Computed values

At the r2SCAN on HSE06 geometries level, a vacant O site neighboring a Nb-for-Zr substitution (Va_{O}–Nb_{Zr}) in monoclinic zirconium dioxide (charge -1, spin 1, on the O site with 4 Zr at a mean 2.21 Å, about C1 symmetry, nucleus: Zr with 6 O at 2.01 to 2.32 Å, 3.3 Å from the atom with the most spin) (remark: not checked against measurements) shows a quadrupole coupling eQVzz/h of ⁹¹Zr of -25.7 MHz.
According to HSE06 hybrid DFT, a vacant O site neighboring a F-for-O substitution (Va_{O}–F_{O}) in zircon (ZrSiO₄) (charge -2, spin 1/2, about Cs symmetry, nucleus: Zr with 6 O at 2.11 to 2.33 Å and 1 F at 2.26 Å, 3.38 Å from the atom with the most spin) (remark: not checked against measurements) has a quadrupole coupling eQVzz/h of ⁹¹Zr of -27.3 MHz and a field-gradient asymmetry η of 0.09.
According to DD-PBE0 on HSE06 geometries, a vacant O site neighboring a Ga-for-Hf substitution (Va_{O}–Ga_{Hf}) in HZO (HfZrO₄) (Pc, No. 7) (polar orthorhombic phase, Hf and Zr in alternate (001) planes, charge -2, spin 1/2, on the O site with 2 Hf and 1 Zr at a mean 2.11 Å, about C1 symmetry, nucleus: Zr with 7 O at 2.04 to 2.25 Å, 3.52 Å from the atom with the most spin) (remark: not checked against measurements) has a quadrupole coupling eQVzz/h of ⁹¹Zr of -19.5 MHz.